r2SCAN run on Rh2PtSn4 (space group C2/m) finished: mean Bader atomic volume of rhodium = 19.4 Å3, mean Bader atomic volume of platinum = 22.9 Å3, mean Bader atomic volume of tin = 20.3 Å3
r²SCAN+rVV10 run on cubic Na6SrCl8 (space group Fm-3m, No. 225) finished: mean Bader atomic volume of sodium = 9.2 Å3, mean Bader atomic volume of strontium = 17.5 Å3, mean Bader atomic volume of chlorine = 35.4 Å3
r²SCAN+rVV10 run on CsTl2Br4 (space group Cmcm) finished: mean Bader atomic volume of cesium = 39.2 Å3, mean Bader atomic volume of thallium = 28.1 Å3, mean Bader atomic volume of bromine = 39.5 Å3
r²SCAN+rVV10 run on K3Ru2Br9 (space group P63/m) finished: mean Bader atomic volume of potassium = 22.1 Å3, mean Bader atomic volume of ruthenium = 14.1 Å3, mean Bader atomic volume of bromine = 34.1 Å3
r2SCAN run on cubic Zn-Cl boracite (zinc chloroborate) finished: mean Bader atomic volume of zinc = 10.4 Å3, mean Bader atomic volume of boron = 1.1 Å3, mean Bader atomic volume of oxygen = 11.5 Å3, mean Bader atomic volume of chlorine = 28.9 Å3
r2SCAN run on cubic PtIn6Ga2O8 (space group Fm-3m, No. 225) finished: mean Bader atomic volume of platinum = 25.7 Å3, mean Bader atomic volume of indium = 16.4 Å3, mean Bader atomic volume of gallium = 9.1 Å3, mean Bader atomic volume of oxygen = 13.8 Å3
r2SCAN run on tetragonal SrRh2B2N (space group I4/mmm, No. 139) finished: mean Bader atomic volume of strontium = 15.6 Å3, mean Bader atomic volume of rhodium = 17.1 Å3, mean Bader atomic volume of boron = 5.7 Å3, mean Bader atomic volume of nitrogen = 14.2 Å3
r2SCAN run on tetragonal MoNi9In2 (space group P4/mmm, No. 123) finished: mean Bader atomic volume of molybdenum = 12.8 Å3, mean Bader atomic volume of nickel = 11.7 Å3, mean Bader atomic volume of indium = 14.1 Å3
r2SCAN run on hexagonal CaMoB4 (space group P6/mmm, No. 191) finished: mean Bader atomic volume of calcium = 11.7 Å3, mean Bader atomic volume of molybdenum = 11.8 Å3, mean Bader atomic volume of boron = 9.2 Å3
r2SCAN run on monoclinic Li2WO3(TeO3) (space group P21/c, No. 14) finished: mean Bader atomic volume of lithium = 3.2 Å3, mean Bader atomic volume of tungsten = 9.3 Å3, mean Bader atomic volume of tellurium = 17.4 Å3, mean Bader atomic volume of oxygen = 14.8 Å3
r2SCAN run on orthorhombic Ti2TaC3 (space group Pnma, No. 62) finished: mean Bader atomic volume of titanium = 7.9 Å3, mean Bader atomic volume of tantalum = 10.5 Å3, mean Bader atomic volume of carbon = 12.2 Å3
r2SCAN run on rhombohedral Hf2CuZn16 (space group R3m, No. 160) finished: mean Bader atomic volume of hafnium = 16.6 Å3, mean Bader atomic volume of copper = 14.2 Å3, mean Bader atomic volume of zinc = 14.2 Å3
r2SCAN run on orthorhombic Ba2Au3Al (space group Pmm2, No. 25) finished: mean Bader atomic volume of barium = 27.0 Å3, mean Bader atomic volume of gold = 33.2 Å3, mean Bader atomic volume of aluminum = 17.3 Å3
r2SCAN run on rhombohedral Y2Zn16Si (space group R3m, No. 160) finished: mean Bader atomic volume of yttrium = 16.3 Å3, mean Bader atomic volume of zinc = 15.2 Å3, mean Bader atomic volume of silicon = 19.4 Å3
r2SCAN run on Li4GeRuO6 (space group C2) finished: mean Bader atomic volume of lithium = 2.9 Å3, mean Bader atomic volume of germanium = 6.1 Å3, mean Bader atomic volume of ruthenium = 10.6 Å3, mean Bader atomic volume of oxygen = 12.9 Å3
r2SCAN run on Dy2Co7B3 (space group P6/mmm) finished: mean Bader atomic volume of dysprosium = 14.5 Å3, mean Bader atomic volume of cobalt = 11.9 Å3, mean Bader atomic volume of boron = 8.3 Å3
r2SCAN run on tetragonal Rh2GaSn (space group P4/mmm, No. 123) finished: mean Bader atomic volume of rhodium = 16.9 Å3, mean Bader atomic volume of gallium = 11.3 Å3, mean Bader atomic volume of tin = 15.9 Å3
r2SCAN run on rhombohedral Sc4PtCu3 (space group R-3m, No. 166) finished: mean Bader atomic volume of scandium = 11.1 Å3, mean Bader atomic volume of platinum = 29.0 Å3, mean Bader atomic volume of copper = 21.2 Å3
r2SCAN run on rhombohedral Ce5Mn2B6 (space group R-3m, No. 166) finished: mean Bader atomic volume of cerium = 25.4 Å3, mean Bader atomic volume of manganese = 14.7 Å3, mean Bader atomic volume of boron = 8.5 Å3
r2SCAN run on orthorhombic Ca7MnN6 (space group Pbcn, No. 60) finished: mean Bader atomic volume of calcium = 13.3 Å3, mean Bader atomic volume of manganese = 8.9 Å3, mean Bader atomic volume of nitrogen = 19.1 Å3
r²SCAN+U run on cubic La8CoMn7O24 (space group Pm-3m, No. 221) finished: mean Bader atomic volume of lanthanum = 17.7 Å3, mean Bader atomic volume of cobalt = 7.2 Å3, mean Bader atomic volume of manganese = 6.9 Å3, mean Bader atomic volume of oxygen = 11.4 Å3
r2SCAN run on monoclinic AuIn5 (space group C2/m, No. 12) finished: mean Bader atomic volume of gold = 24.6 Å3, mean Bader atomic volume of indium = 25.2 Å3
r2SCAN run on tetragonal Ca2MoNi3P4 (space group P-4m2, No. 115) finished: mean Bader atomic volume of calcium = 12.2 Å3, mean Bader atomic volume of molybdenum = 16.0 Å3, mean Bader atomic volume of nickel = 12.7 Å3, mean Bader atomic volume of phosphorus = 17.9 Å3
r2SCAN run on monoclinic Ag2Ir3O8 (space group C2/m, No. 12) finished: mean Bader atomic volume of silver = 18.7 Å3, mean Bader atomic volume of iridium = 12.3 Å3, mean Bader atomic volume of oxygen = 12.0 Å3
r2SCAN run on monoclinic Pd8B2Sb (space group C2/m, No. 12) finished: mean Bader atomic volume of palladium = 15.3 Å3, mean Bader atomic volume of boron = 7.5 Å3, mean Bader atomic volume of antimony = 17.0 Å3
r2SCAN run on olivine iron thiogermanate finished: mean Bader atomic volume of iron = 11.1 Å3, mean Bader atomic volume of germanium = 13.0 Å3, mean Bader atomic volume of sulfur = 23.9 Å3
r2SCAN run on monoclinic Ba8Au2Si (space group Cm, No. 8) finished: mean Bader atomic volume of barium = 45.5 Å3, mean Bader atomic volume of gold = 52.5 Å3, mean Bader atomic volume of silicon = 51.0 Å3
r2SCAN run on CrNb2Se4 (space group C2/m) finished: mean Bader atomic volume of chromium = 11.4 Å3, mean Bader atomic volume of niobium = 14.4 Å3, mean Bader atomic volume of selenium = 24.8 Å3
r2SCAN run on monoclinic BaNb3O7N (space group Cm, No. 8) finished: mean Bader atomic volume of barium = 26.2 Å3, mean Bader atomic volume of niobium = 9.7 Å3, mean Bader atomic volume of oxygen = 15.3 Å3, mean Bader atomic volume of nitrogen = 15.3 Å3
r2SCAN run on orthorhombic La2Mg4IrCu (space group Amm2, No. 38) finished: mean Bader atomic volume of lanthanum = 26.6 Å3, mean Bader atomic volume of magnesium = 12.5 Å3, mean Bader atomic volume of iridium = 45.0 Å3, mean Bader atomic volume of copper = 36.4 Å3
r2SCAN run on PtS (space group P42/m) finished: mean Bader atomic volume of platinum = 18.7 Å3, mean Bader atomic volume of sulfur = 15.7 Å3
r²SCAN+U run on Sr3Co2WO9 (space group C2/m) finished: mean Bader atomic volume of strontium = 15.5 Å3, mean Bader atomic volume of cobalt = 7.5 Å3, mean Bader atomic volume of tungsten = 8.3 Å3, mean Bader atomic volume of oxygen = 12.4 Å3